{"formula": "HfO2", "sg": "Pca21", "case": "interstitial S, in the lowest form on its migration path", "xc": "DFT-PBEsol", "remark": "a rival form or path lies close; not checked against measurements", "minimum eigenvalue of the elastic dipole tensor P(q = +2), electron chemical potential at the VBM (positive for a defect that expands the host) [eV]": 5.0, "middle of the three eigenvalues of the elastic dipole P, charge state q = +2, Fermi level pinned at the VBM, P > 0 for expansion [eV]": 17.6, "largest eigenvalue of the defect force-dipole tensor at charge +2, with the Fermi level at the valence band edge (positive when the defect expands the lattice) [eV]": 31.8}
{"formula": "c-elemental silicon", "case": "substitutional B paired with interstitial Mn (B_Si–Mn_i), minimum-energy configuration at every charge state", "xc": "DD-r²SCAN", "minimum eigenvalue of the elastic dipole tensor P(q = +1), electron chemical potential at the VBM (positive for a defect that expands the host) [eV]": -6.6, "middle of the three eigenvalues of the elastic dipole P, charge state q = +1, Fermi level pinned at the VBM, P > 0 for expansion [eV]": -3.3, "largest eigenvalue of the defect force-dipole tensor at charge +1, with the Fermi level at the valence band edge (positive when the defect expands the lattice) [eV]": -3.3}
{"formula": "C", "sg": "Fd-3m", "case": "interstitial B, in the lowest form on its migration path", "xc": "DFT-r2SCAN", "remark": "this method missed its lab check", "minimum eigenvalue of the elastic dipole tensor P(q = -1), electron chemical potential at the VBM (positive for a defect that expands the host) [eV]": 20.4, "middle of the three eigenvalues of the elastic dipole P, charge state q = -1, Fermi level pinned at the VBM, P > 0 for expansion [eV]": 21.1, "largest eigenvalue of the defect force-dipole tensor at charge -1, with the Fermi level at the valence band edge (positive when the defect expands the lattice) [eV]": 65.5}
{"formula": "wurtzite aluminium nitride", "case": "C at the N position paired with Li at the Al position (CN–LiAl), minimum-energy configuration at every charge state", "xc": "DFT-r2SCAN", "remark": "not checked against measurements", "minimum eigenvalue of the elastic dipole tensor P(q = -2), electron chemical potential at the VBM (positive for a defect that expands the host) [eV]": -6.9, "middle of the three eigenvalues of the elastic dipole P, charge state q = -2, Fermi level pinned at the VBM, P > 0 for expansion [eV]": 19.9, "largest eigenvalue of the defect force-dipole tensor at charge -2, with the Fermi level at the valence band edge (positive when the defect expands the lattice) [eV]": 19.9}